1. the aqueous cleavage of the Ge-Si bond of GeH3-SiH3 (a cluster model of SiGe) by F⁻ with NH4⁺, 3 further explicit waters, etchant at 1 mol/L, its parts already together, an alternative to the lowest path found, direct path with no adduct: r²SCAN-D4/SMD//B3LYP-D4 (remark: this method missed its lab check; rough, as a constrained structure stands in for a saddle; ωB97M-V's barriers for Ge and SiGe are far above those from measured etch rates) Gibbs energy of activation at 25 °C taken as the largest increase from the reactants or any preceding minimum 166.4 kJ/mol
2. perovskite SrZrO3 with 1 Si for Zr in 8 formula units, stress-free, space group R-3, pseudocubic axes a ≤ b ≤ c, single domain at 0 K and fixed strain: r²SCAN+rVV10 with PBEsol's Born charges and ε∞ (remark: not checked against measurements) c-axis relative permittivity between −1 and +1 MV/cm 44.3, ΔP_c at 1 MV/cm 3.84 μC/cm2, stored energy density U under an electric field of 1 MV/cm along c 1.90 J/cm³
3. rock-salt magnesia, vanadium-for-magnesium substitution, charge +2, spin 1/2, about D4h symmetry, nucleus: V with 6 O at 1.90 to 1.99 Å, part of the defect and with the most spin: DD-PBE0 on HSE06 geometries (remark: transition-metal guests' couplings missed their lab check; the orbital term is left out, and may be large) isotropic hyperfine constant a_iso of vanadium-51 -129 MHz, axial anisotropy (A_∥ − A_iso)/2 of the ⁵¹V hyperfine tensor -114 MHz
4. 3C-SiC (F-43m), interstitial N, charge +1, 2 unpaired electrons, no free-carrier scattering, 1e20 defects/cm³: r²SCAN + T-matrix and Boltzmann transport (remark: this method missed its lab check on dopants that give free carriers; the defect's scattering is probably a little low; leaves out scattering by the defect's spin or reorientation; may not be converged in the phonon mesh) κ_lat at 300 K with boundary scattering (L = 20 nm) 31.0 W/(m·K), κ_lat at 300 K with boundary scattering (L = 100 nm) 70.2 W/(m·K), κ_lat at 300 K with boundary scattering (L = 1000 nm) 129 W/(m·K)
5. Nb-doped β-Ga2O3 (C2/m, 1.67% of Ga sites substituted, 6.3×10²⁰ cm⁻³), periodic array of neutral dopants, site beside 6 O, at the undoped r2SCAN lattice, site symmetry m, no spin-orbit coupling: TASK on r²SCAN geometries (remark: not checked against measurements; dopant states pin the Fermi level, so the carrier count is an estimate) Nb character of the CBM 1.3 %, CBM exchange splitting ΔE_ex (minority − majority) 0.008 eV
6. Ti ad-cluster of 5 atoms on Rh(111), unreacted with the surface: r²SCAN+rVV10 (remark: this method missed its lab check; a larger cell may hold a lower, longer shape; the program warned about an electronic state; the slab's magnetism may be an artefact) heaped or upright minus flat-lying energy difference 2.63 eV
7. reaction Zr(CH3O)(MeCp)2(CH3)(g) + Si2H6(g) → ZrSi2(s) + MeCpH(g) + cyclo[C(CH2)CHCHCHCH](g) + 1/2 C2H4(g) + HCHO(g) + 4 H2(g), MeCpH: 1-methylcyclopentadiene: rev-vdW-DF2 (remark: this method missed its lab check, putting depositions too far uphill) reaction energy from total electronic energies 4.09 eV, reaction free energy at 200 °C with each gas at 1 bar 0.26 eV, reaction free energy at 300 °C with each gas at 1 bar -0.43 eV, reaction free energy at 400 °C with each gas at 1 bar -1.12 eV
8. wurtzite gallium(III) nitride (P63mc), Mg_Ga-Zn_Ga associate, in its lowest form at each charge: DD-r²SCAN (remark: the pair may not be bound; its two charges lie on unlike sites or axes; not checked against measurements) (1-/2-) double acceptor level above the valence band 1.32 eV, linear pressure coefficient of ε(-1/-2) − E_VBM 3 meV/GPa, linear pressure coefficient of E_CBM − ε(-1/-2) 35 meV/GPa
9. bare Si(100), with buckled dimers (p(2×2)), reaction H2O → OH* + H* (dissociative adsorption), 1.18 nm² cell: RPBE//r²SCAN+rVV10 (remark: r2SCAN+rVV10 missed its lab check on barriers; the path was followed in a higher electronic state) activation energy from the adsorbed state 0.32 eV, E(TS) − E(separated reactants) -0.13 eV, activation barrier for the reverse reaction 1.71 eV
10. α-cristobalite SiO2(101) slab bearing 4.9 single silanols (≡Si-OH) per square nanometer of surface, band of the symmetric N-C stretch of CH3 bonded to N (3 modes per cell) at the reacting site after the step Mg-O-H* + Hf(NMe2)4 → Mg-O-Hf(NMe2)3* + HNMe2 (earlier: MgCp2 binds at O-H and loses Cp as CpH, then H2O replaces the grafted group's Cp with OH, releasing CpH), 1.6 nm² cell: rev-vdW-DF2 (remark: not checked against measurements; the product may have lower forms) IR intensity per cell with the field normal to the surface 23 km/mol
11. Ga2O3 (amorphous), Ga atom (bonded to 6 O at 1.87 to 2.07 Å), defect-free, quenched sample 6: HSE06 on r²SCAN geometries (remark: such values missed their lab check; a learned potential made the glass) C_Q (e²qQ/h) of ⁷¹Ga -11.6 MHz
12. an N vacancy near the interface of Al2O3 on Al0.25Ga0.75N(0001), 6.1 Å into the Al0.25Ga0.75N from interface 2, the N face, (000-1), of Al0.25Ga0.75N against Al2O3, at a site bonded to 1 Al + 3 Ga: HSE06 (remark: one site in one model; this method missed its lab check) trap energy E_T − E_v in Al0.25Ga0.75N band-edge reference, vertical transition 0 → -1 4.23 eV, E_relax after vertical transition (0 → -1) 0.77 eV, trap energy E_T − E_v in Al0.25Ga0.75N band-edge reference, vertical transition -1 → 0 2.63 eV, E_relax after vertical transition (-1 → 0) 0.83 eV, mass-weighted structural difference between the equilibrium geometries in charge states 0 and -1 2.8 amu^½ Å
13. second transition state in the aqueous cleavage of the Si-O bond of Si(NH2)2(OH)-OSiH3 (a cluster model of silicon oxynitride) by water (helped by NH3), 3 further explicit waters, etchant at 1 mol/L, associative path; at this point: H transfer: B3LYP-D4/C-PCM length of the Si–O bond to the leaving group 1.739 angstrom, modulus of the imaginary frequency ω_i 1107 cm-1
14. shorted metal-ferroelectric-metal structure of Pca2_1 ZrO2(001) with Mo(110) as top and bottom electrodes, 8 cation planes thick, bcc Mo strained to fit the film, abrupt single-domain model, polarization counted from cubic fluorite, with 1/2 N added for each outermost cation at its top interface, polarized toward the top interface: r²SCAN+rVV10 (remark: not checked against measurements) top-contact Schottky barrier for electrons minus that of the stoichiometric contact -0.56 eV
15. pristine (0001) face of the α polymorph of Al2O3, ordered monolayer of the phosphonic acid C6H2F5O3P (R-PO(OH)2 → RPO3H* + H*, R = pentafluorophenyl, H* on a surface anion), 2.04 molecules per nm², 2 per cell: rev-vdW-DF2 (remark: not checked against measurements; protons moved, so the layer isn't quite the equation's product; includes a rearrangement of the surface) per-molecule reaction energy ΔE_r (from the uncoated surface and gaseous reactant, ΔE_r < 0 favorable) -4.46 eV, monolayer formation energy per unit area from the uncoated surface and the gas (negative if favourable) -9.1 eV/nm²
16. alpha-beryllia, Li_Be-v_O associate, charge -1, atom: Be with 3 O at 1.66 to 1.69 Å, 1.6 Å from the defect: HSE06 ΔSCF on r²SCAN geometries (remark: such values missed their lab check, which had only other elements) Be 1s core-level shift relative to the perfect crystal -1.28 eV